Calculated properties

When the band of the scissor of CH2 bonded to C and N (mixed with the antisymmetric deformation of CH3 bonded to N; the higher in wavenumber of 2 such; one mode per cell) at the reacting site before the step O-H* + O-Hf(NEtMe)3* → (O)2Hf(NEtMe)2* + HNEtMe (earlier: Hf(NEtMe)4 binds at O-H and loses NEtMe as HNEtMe) on amorphous SiO2 with 4.1 OH/nm² (1.5 nm² cell) is calculated with PBEsol (remark: not checked against measurements; one small patch, and a learned potential made the glass; rough, from few k-points), the infrared intensity (per cell, summed over both in-plane directions) is 4.4 km/mol.

When the band of the Si-H stretch of SiH bonded to three Si (3 modes per cell) at the reacting site before the step Si-H* + Hf(NEtMe)4 → Si-Hf(NEtMe)3* + HNEtMe on H-saturated Si(100)-2×1 (two H per dimer, one on each Si) (1.2 nm² cell) is calculated with rev-vdW-DF2 (remark: not checked against measurements), the infrared intensity (per cell, field normal to the surface) is 52 km/mol.

When the band of the scissor of CH2 bonded to C and N (mixed with the antisymmetric deformation of CH3 bonded to N; 2 modes per cell) at the reacting site after the step N-H* + Hf(NEtMe)4 → N-Hf(NEtMe)3* + HNEtMe on β-Si3N4(0001) with 6.0 NH2 and 6.0 NH per nm² (1.5 nm² cell) is calculated with PBEsol (remark: not checked against measurements; the product may have lower forms; rough, from few k-points), the infrared intensity (per cell, summed over both in-plane directions) is 8.8 km/mol.

We ran rev-vdW-DF2 on the band of the bend of OH bonded to two Al and Hf (the lower in wavenumber of 2 such; 2 modes per cell) at the reacting site before the step O-HfCl3* + H2O → O-HfCl2(OH)* + HCl (earlier: HfCl4 binds at O-H and loses Cl as HCl) on hydroxylated α-Al2O3(0001) surface with 15.3 bridging OH groups per nm² (1.4 nm² cell) (remark: not checked against measurements; less sure, as it couples to atoms that were held) and found that its infrared intensity (per cell, field normal to the surface) is 3.1 km/mol.